Simulation summary

Within r²SCAN, K<sub>2</sub>MgSn [Cmcm] is found to have a ΔE<sub>f</sub> of -0.25 eV/atom. Within r2SCAN+rVV10, KCdHfF7 [Cmcm] is found to have a ΔE<sub>f</sub> of -3.46 eV/atom. L21 Co<sub>2</sub>MnSb (double counting: fixed, kelvin: 600) was studied in PBEsol+DMFT at 600 K with a fixed double counting, where its spectral weight on magnetic ions normalised to the total at the poorer edge of the DMFT energy gap, assigned 0 if there is no gap or a broad band sets it equals 0.0 %. dolomite-type MgCd(CO3)2 [R-3] was studied in DD-RSH-CAM with spin-orbit coupling, where its calculated E<sub>g</sub> equals 8.15 eV. HgSc2Se4 [P-3m1, no. 164] was studied in r2SCAN+rVV10, where its cell volume per atom equals 26.3 A^3/atom. IrBe<sub>2</sub> [P4/nmm] was studied in r²SCAN, where its magnetization M equals 0.00 μ_B/atom. Within r2SCAN+U, Sr2CoSbO6 [P-1] is found to have a crystallographic density D<sub>x</sub> of 6.06 g/cm^3 and an energy relative to competing phases of -2 meV per atom. Within r2SCAN+U, Cr<sub>2</sub>O<sub>3</sub> [C2/c] is found to have a maximum local magnetic moment of 2.39 μ_B, a magnetization of 0.00 T and an energy change from FM to the most stable non-FM ordering of -63 meV per magnetic atom. As measured, Cr2O3 (R-3c) has an ordered moment of 2.8 μB (for Cr, 4.2 K).